Computed values

Crystal  Case  Functional  Remark  Lower-bound estimate of the decadic logarithm of the uptake-rate ratio of TiN(100) to Si₃N₄ at 150 °C  Upper bound on log10(r_TiN(100)/r_Si₃N₄) at 150 °C
clean TiN(100) vs. amorphous Si₃N₄ (4.3 NH₂/nm², 4.3 NH/nm²)  initial uptake of (1-ethyl-1,4-cyclohexadiene)(ethylbenzene)ruthenium after the inhibitor 3-hexyne (100 Pa; a layer with a one-molecule gap in each cell wherever it stays), precursor pressure at the surface 10 Pa  transition-state theory on r2SCAN+rVV10 (no better than guessing on published processes)  this method missed its lab check on sticking probabilities; first steps on ideal surfaces, not a film's selectivity; one patch of a glass that a learned potential made; the limits are for a further step that takes 1 s or no time; the slab has a lower form; this approach missed its lab check on selectivity; uptake on Si3N4 is rough; uptake on TiN(100) is rough  -4.4  -2.1